Calculated properties

Formula; Space group; System; Theory; Remark; Result
scandium sulfide (Sc5S6); C2/m; Y(Sc) center (site 3 of 3), 1-in-15 replacement; DFT (PBEsol); -; average DOS within approximately ±0.4 eV of the Fermi level 0.375 states/eV per atom
intermetallic Ti3Al7; P-1; Sn(Al) center (site 3 of 4), 1-in-21 replacement; r2SCAN meta-GGA; -; average DOS within approximately ±0.4 eV of the Fermi level 0.450 states/eV per atom
C3Hf5Sn2; P-1; -; r2SCAN meta-GGA; -; average DOS within approximately ±0.4 eV of the Fermi level 0.261 states/eV per atom
Cr4GeSe8; R-3m; -; OFR2; -; "average DOS within approximately ±0.4 eV of the Fermi level 0.490 states/eV per atom; DOS spin polarization near EF 68.31 %; maximum local spin moment 3.010 Bohr magnetons"
platinum nickel lead oxide (PtNiPb2O6); R3; -; DFT (PBEsol); not the ground state; "average DOS within approximately ±0.4 eV of the Fermi level 0.474 states/eV per atom; DOS spin polarization near EF -6.03 %; maximum local spin moment 1.210 Bohr magnetons"
intermetallic InAu2Bi; Pmmn; -; DFT (PBEsol); -; average DOS within approximately ±0.4 eV of the Fermi level 0.385 states/eV per atom
intermetallic TiCoCuAl; F-43m; W(Ti) center, 1-in-8 replacement; HSE06 hybrid DFT; -; average DOS within approximately ±0.4 eV of the Fermi level 0.547 states/eV per atom
hafnium niobium carbide (Hf2NbC3); P-3m1; Sc(Nb) center, 1-in-4 replacement; DFT-LDA; -; average DOS within approximately ±0.4 eV of the Fermi level 0.212 states/eV per atom
ruthenium iridium oxide (RuIrO4); Cmmm; Cl(O) center (next to 2 Ir and 1 Ru), 1-in-16 replacement; r2SCAN meta-GGA; -; average DOS within approximately ±0.4 eV of the Fermi level 0.489 states/eV per atom
P3SZr4; R-3m; Nb(Zr) center (next to 6 P), 1-in-16 replacement; DFT (PBEsol); doubtful: the cells may differ in a second way, such as a distortion that only some of them made, so their differences needn't come from the stated change; average DOS within approximately ±0.4 eV of the Fermi level 0.446 states/eV per atom
intermetallic Sc2RuCo; P4/mmm; Pd(Co) center, 1-in-8 replacement; HSE06 hybrid DFT; -; average DOS within approximately ±0.4 eV of the Fermi level 0.359 states/eV per atom
tantalum niobium molybdenum phosphide (Ta2Nb2MoP5); P-6m2; Bi(Ta) center, 1-in-6 replacement; HISS; -; average DOS within approximately ±0.4 eV of the Fermi level 0.255 states/eV per atom